crystal  symmetry  method  remark  mixing energy relative to Y$_{2}$ScN$_{3}$ and Y$_{2}$AlN$_{3}$ in the Immm structure [meV atom⁻¹]
Y$_{4}$ScAlN$_{6}$  C2/m  AM05  doubtful: the cell and its end members may not have kept one structure  15.80